r²SCAN predicts that monoclinic PtMg11Sr (No. 12) has a lattice constant a of 5.722 Å, a lattice constant b of 14.38 Å and a lattice constant c of 7.767 Å.
PBEsol predicts that the hexagonal AlAg5(10-10) surface (No. 189) (17.1 Å film) has a density of states within about 0.2 eV of the Fermi level of 0.316 states/eV per atom.